Compound & Space group & Case & Theory & Remark & Result & measured \\
\hline
orthorhombic CaVO3 & Pnma & (120) surface & r2SCAN+U & - & ΔE_H* (anion site) -0.76 eV & - \\
Hf$_{36}$ScSi$_{17}$C$_{18}$ & P-6m2 & - & DFT-r2SCAN & - & G 113 GPa; Young modulus 276 GPa & - \\
Co$_3$Y$_2$Ge$_5$ & Ibam & - & DFT-r2SCAN & - & ΔE$_f$ -0.53 eV atom⁻¹ & - \\
TiCuAgTe$_3$ & C2/m & - & DFT-HSE06 & - & net spin moment 0.00 μB/atom & - \\
TiHf$_2$N$_3$ & P6$_3$mc & - & DFT-r2SCAN & - & G 172 GPa; Young modulus 428 GPa & - \\
wolframite-type ScNbO4 & P2/c & - & DFT-r2SCAN & - & electron–phonon contribution to dE_g/dT near 300 K (r2SCAN phonons, no thermal expansion) -0.625 meV/K & - \\
elpasolite MoNaCs$_2$Cl$_6$ & - & (111) slab & r2SCAN+U+rVV10 & may be polar & γ$_{surf}$ 0.50 J/m^2 & - \\
TiSc$_{17}$B$_{36}$ & R-3m & - & DFT-r2SCAN & - & ρ$_{calc}$ 3.71 g/cm3; energy relative to competing phases 5 meV/atom; cohesive energy E$_c$ 6.39 eV atom⁻¹; total DOS at the Fermi energy 0.30 per eV per atom & - \\
Al$_3$Ni$_4$Si & Im-3m & (211) slab, slab: large & RPBE & - & adsorption energy of atomic chlorine at the GGA-RPBE level -1.312 eV & - \\
ScRh3Si2 & P6/mmm & - & DFT-r2SCAN & - & cell volume per atom 15.3 Å3/atom & - \\
HfTi2N4 & Cmcm & temperature: 1600 & PET-MAD corrected by r2SCAN, by classical dynamics at 300 K & - & linear thermal expansion coefficient at 300 K from molecular dynamics with a DFT-corrected potential 10.5 ×10⁻⁶ K⁻¹ & - \\
Tl$_2$TeS$_4$ & C2/m & - & r2SCAN+rVV10 & - & G 12 GPa; Young modulus 32 GPa & - \\
theta-TaN & P-6m2 & (10-10) surface & DFT-r2SCAN & - & E$_{ad}$ of F using r²SCAN -2.521 eV & - \\
Zn$_2$Ge$_3$O$_8$ & P4$_3$32 & - & an optimally tuned hybrid (PBE-based, with a spin-orbit correction) & - & min. direct gap minus E$_g$ (optimally tuned hybrid DFT) 0.05 eV & - \\
Ba8Zr3Sb4O24 & I4/mmm & - & a search for surface states (r2SCAN) & a learned potential puts a cut that couldn't be used 0.18 J/m² lower & calculated total extent of surface states into the band gap 4.14 eV & - \\
BN & Fmm2 & - & r2SCAN+D4 & - & static k value 5.1 & BN (phase not stated): static permittivity 4.2 (ceramic, at 60 Hz) \\
AlIr$_3$ & Imm2 & - & DFT-r2SCAN & - & compression modulus 310 GPa & - \\
B2 AlIr & Pm-3m & (110) slab, slab: large & DFT-r2SCAN & - & E$_{ad}$ of Cl using r²SCAN -0.914 eV & - \\
Ti$_5$Si & R32 & point defect Li$_{i}$ & DFT-r2SCAN & - & binding energy of a single interstitial Li atom -2.41 eV; voltage for inserting one lithium atom -2.41 V; effective volume of one added lithium atom 14.0 Å³; change in the cell's net magnetic moment due to a single lithium interstitial 0.31 Bohr magnetons & - \\
triclinic NbRbO$_3$ & - & (001) slab & DFT-r2SCAN & - & γ$_{surf}$ 0.32 J/m^2 & - \\
CaNiIn4 & Cmcm & - & r2SCAN+rVV10 & - & ΔE$_f$ -0.39 eV atom⁻¹ & - \\
Zr$_{36}$B$_{18}$N$_{18}$Cl & Cm & no spin & DFT-r2SCAN & - & calculated band gap E$_g$ 0.00 eV & - \\
hR24-WB$_3$ & R-3m & (10-14) slab & r2SCAN+rVV10 & - & γ$_{surf}$ 3.69 J/m^2 & - \\
PtGeTe & P213 & - & r2SCAN+rVV10 & - & ρ$_{calc}$ 10.63 g/cm3; energy relative to competing phases 24 meV/atom; cohesive energy E$_c$ 4.69 eV atom⁻¹ & - \\
L12 Co$_3$Ti & Pm-3m & - & DFT-PBEsol & the magnetic order is undecided & net spin moment 0.16 μB/atom & - \\
AlCu$_3$Ca$_4$ & Cm & - & DFT-r2SCAN & - & ρ$_{calc}$ 3.14 g/cm3; energy relative to competing phases 60 meV/atom; cohesive energy E$_c$ 3.07 eV atom⁻¹; total DOS at the Fermi energy 0.62 per eV per atom & - \\
BeNi$_{15}$Si$_{24}$ & P3m1 & - & DFT-r2SCAN & - & cell volume per atom 12.8 Å3/atom & - \\
Pd$_8$Np & I4/mmm & (301) slab & DFT-r2SCAN & on (301), with the saddle 0.62 eV below the gas & dissociative adsorption barrier of gas-phase H$_2$S (r2SCAN) 0.00 eV & - \\
V$_8$In$_7$FeO$_{28}$ & C2 & - & r2SCAN+U & - & max. atomic moment 3.99 Bohr magnetons; μ_0M_s 0.26 T & - \\
YSi3 & Cmcm & - & DFT-r2SCAN & - & cell volume per atom 19.0 Å3/atom & - \\
InBiSe$_3$ & R-3m & no spin & rev-vdW-DF2 & - & ρ$_{calc}$ 6.81 g/cm3 & - \\
orthorhombic ZnGeN$_2$ & Pna2$_1$ & point defect V$_{N}$ (q = 0) & DFT-r2SCAN & - & change in net magnetic moment per vacancy 1 Bohr magnetons & - \\